{"formula": "added Ag atom in a-AlN", "case": "ensemble mean over amorphous models, lowest-energy site in each", "xc": "r²SCAN", "remark": "not checked against measurements; a learned potential made the glass", "(+1/−1) transition level above the valence band [eV]": 1.82}
{"formula": "niobium trialuminide (NbAl3)", "sg": "I4/mmm", "case": "Pt on the Al site, energetically preferred site among the inequivalent ones", "xc": "optB86b-vdW on r²SCAN geometries", "remark": "not checked against measurements", "solution energy of Pt relative to bulk Pt and bulk Al [eV]": -0.65}